Computed values

[DFT (PBE)] ordered In0.5Sc0.25Al0.25N (space group Cm, #8), ε_[100] = +2%, uniaxial: average electron effective mass = 0.18 m_e